Calculated properties

[r2SCAN+U] ZrVO3 (R3c, rhombohedral): modulus of rigidity (G) = 70 GPa, Young's modulus = 185 GPa